| formula | space group | theory | volume [Å³/atom] |
|---|---|---|---|
| tetragonal RbKCa2P2 | P4/nmm | r2SCAN+rVV10 | 32 |
| monoclinic BaLuF5 | C2/c | DFT (r2SCAN) | 21 |
| rhombohedral KLi6MoO6 | R-3m | DFT (r2SCAN) | 10 |
| CsNi2F6 | Imma | r2SCAN+U | 15 |